We ran DFT-PBEsol on CuSbTe [Pnma] and found that its enthalpy of formation is 0.00 eV per atom.
When the Ti<sub>6</sub>Pb<sub>2</sub>O (10-10) surface [P-3m1] (10.3 Å film) is calculated with DFT-HSE06, the work function is 4.05 eV.
We ran DFT-PBEsol on the (100) surface of RhCo [I41/amd] (3.6 Å film) and found that its magnetic moment per atom is 1.44 μB per atom.
When Na<sub>4</sub>Lu<sub>4</sub>SeS<sub>7</sub> [R3m] is calculated with N12 (remark: doubtful: it includes the strain energy of another functional's geometry), the enthalpy of formation is -1.67 eV per atom.